{"compound": "W5Nb2", "space_group": "R-3m, No. 166", "method": "r2SCAN", "elastic stiffness C11 [GPa]": 430, "elastic stiffness C12 [GPa]": 190, "elastic stiffness C13 [GPa]": 207, "elastic stiffness C33 [GPa]": 402, "elastic stiffness C44 [GPa]": 133, "elastic stiffness C14 [GPa]": -19.8}
{"compound": "GaNi2Zr2", "space_group": "P4/mbm, No. 127", "method": "r2SCAN", "elastic stiffness C11 [GPa]": 213, "elastic stiffness C12 [GPa]": 112, "elastic stiffness C13 [GPa]": 116, "elastic stiffness C33 [GPa]": 212, "elastic stiffness C44 [GPa]": 64.7, "elastic stiffness C66 [GPa]": 69.1}
{"compound": "CsTe4", "space_group": "P21/c", "method": "r2SCAN+rVV10", "elastic stiffness C46 [GPa]": -2.5}
{"compound": "Ga2AgSr5", "space_group": "I4/mcm, No. 140", "method": "r2SCAN", "elastic stiffness C11 [GPa]": 31.7, "elastic stiffness C12 [GPa]": 23.8, "elastic stiffness C13 [GPa]": 17.2, "elastic stiffness C33 [GPa]": 37.3, "elastic stiffness C44 [GPa]": 11.6, "elastic stiffness C66 [GPa]": 20.2}
{"compound": "C13H17NO3", "space_group": "P-1, No. 2", "method": "r2SCAN+rVV10", "elastic stiffness C24 [GPa]": -0.5, "elastic stiffness C25 [GPa]": 2.3, "elastic stiffness C26 [GPa]": -0.4, "elastic stiffness C34 [GPa]": 4.2, "elastic stiffness C35 [GPa]": 5.8, "elastic stiffness C36 [GPa]": 3.8}
{"compound": "C8H12FeK2N12", "space_group": "R-3", "method": "r2SCAN+rVV10", "elastic stiffness C15 [GPa]": 1.1}
{"compound": "TaNi4Al5", "space_group": "P4/mmm", "method": "r2SCAN", "elastic stiffness C11 [GPa]": 269, "elastic stiffness C12 [GPa]": 128, "elastic stiffness C13 [GPa]": 137, "elastic stiffness C33 [GPa]": 240, "elastic stiffness C44 [GPa]": 133, "elastic stiffness C66 [GPa]": 106}
{"compound": "V9Se8", "space_group": "P1, No. 1", "method": "r2SCAN", "elastic stiffness C24 [GPa]": -3.2, "elastic stiffness C25 [GPa]": 4.5, "elastic stiffness C26 [GPa]": -0.2, "elastic stiffness C34 [GPa]": 5.4, "elastic stiffness C35 [GPa]": 8.3, "elastic stiffness C36 [GPa]": -1.9}
{"compound": "LaPd2Au2Zn", "space_group": "Cmmm", "method": "r2SCAN", "elastic stiffness C44 [GPa]": 17.6, "elastic stiffness C55 [GPa]": 47.6, "elastic stiffness C66 [GPa]": 32.7}
{"compound": "GaBa2Te4", "space_group": "P21/m, No. 11", "method": "r2SCAN+rVV10", "elastic stiffness C46 [GPa]": -0.3}
{"compound": "Pd3Pt2Ag", "space_group": "P4/mmm", "method": "r2SCAN", "elastic stiffness C11 [GPa]": 295, "elastic stiffness C12 [GPa]": 114, "elastic stiffness C13 [GPa]": 164, "elastic stiffness C33 [GPa]": 227, "elastic stiffness C44 [GPa]": 77.0, "elastic stiffness C66 [GPa]": 31.4}
{"compound": "WZnN2", "space_group": "P63/mmc, No. 194", "method": "r2SCAN", "elastic stiffness C11 [GPa]": 581, "elastic stiffness C12 [GPa]": 210, "elastic stiffness C13 [GPa]": 131, "elastic stiffness C33 [GPa]": 514, "elastic stiffness C44 [GPa]": 65.1}